K4MnMo4O15 (P-3) by r2SCAN+U => computed least direct gap slope with log volume 1.74 eV, log moment slope with log volume 0.03, hydrostatic bulk modulus 39.9 GPa
Na<sub>2</sub>S<sub>5</sub>Si<sub>2</sub> (No. 63) by r2SCAN => computed least direct gap slope with log volume 1.50 eV, hydrostatic bulk modulus 20.9 GPa